| crystal | space group | case | theory | remark | E_surf [J/m^2] |
|---|---|---|---|---|---|
| C2S | C2/c, No. 15 | (010) surface plane, 11.0 Å film | HSE06 hybrid DFT | - | 0.64 |
| CaSn2Bi2 | R-3m | (10-11) surface, 7.7 Å film | SOGGA | doubtful: it includes the strain energy of another functional's geometry | 0.72 |
| Sn4CuAuPd2 | P-3m1, No. 164 | (10-10) surface plane, 10.7 Å film | HSEsol | doubtful: it includes the strain energy of another functional's geometry | 1.01 |
| NaK4At5 | R-3m, No. 166 | (11-20) surface plane, 10.0 Å film | HSE06 hybrid DFT | - | 0.15 |
| Au3Ti2 | P4/nmm, No. 129 | (100) surface plane, 11.8 Å film | DFT (PBEsol) | - | 2.06 |
| CoPt2O6 | P-31m | (10-11) surface, 12.0 Å film | HISS | doubtful: it includes the strain energy of another functional's geometry | 0.58 |
| Zn2AgMg | I-4m2, No. 119 | (100) surface plane, 8.2 Å film | DFT-LDA | doubtful: it includes the strain energy of another functional's geometry | 1.07 |
| Bi2AcLi2K | P-3m1, No. 164 | (11-20) surface plane, 7.3 Å film | DFT (PBEsol) | - | 0.64 |
| HfFe2F8 | I-42m, No. 121 | (110) surface plane, 3.5 Å film | DFT (PBEsol) | doubtful: the cell isn't fully relaxed | 0.64 |
| PtRh2Ir | R-3m, No. 166 | (11-20) surface plane, 6.8 Å film | DFT (PBEsol) | - | 2.82 |
| GaIn4AsSb4 | I-4m2, No. 119 | (100) surface plane, 6.7 Å film | vdW-DF-cx | doubtful: it includes the strain energy of another functional's geometry | 0.57 |
| ScTi2Zn6 | P6/mmm | (10-10) surface, 12.7 Å film | r2SCAN meta-GGA | - | 1.75 |
| Sc2TiNbGe2 | P-4m2 | (001) surface, 14.6 Å film | HSE06 hybrid DFT | doubtful: it includes the strain energy of another functional's geometry | 1.02 |
| CuCaO2 | Cmmm, No. 65 | (110) surface plane, 18.9 Å film | PET-MAD-S 1.6 (machine-learned potential) | - | 1.40 |
| MnMgGe | P4/nmm, No. 129 | (100) surface plane, 5.7 Å film | DFT-LDA | doubtful: it includes the strain energy of another functional's geometry | 1.55 |
| Bi2Rh | P2_1/c, No. 14 | (010) surface plane, 13.6 Å film | HSE06 hybrid DFT | doubtful: it includes the strain energy of another functional's geometry | 0.82 |